Calculations on interstitial K in Al₇BN₈ (space group Cm) (atomically ordered alloy) with DFT (r2SCAN) (remark: a lower state may be missing; the guest may have taken a host atom's site) yield a no. of unpaired electrons for defect charge 0 of 1 and a K local moment for q = 0 (PAW sphere) of 0.00 μ_B.

Calculations on interstitial Pt in gamma-InSe (space group R3m) with r2SCAN+rVV10 (remark: a lower state may be missing; the spin is unsure) yield a no. of unpaired electrons for defect charge +1 of 1, a no. of unpaired electrons for defect charge 0 of 0.0 and a Pt local moment for q = +1 (PAW sphere) of 0.14 μ_B.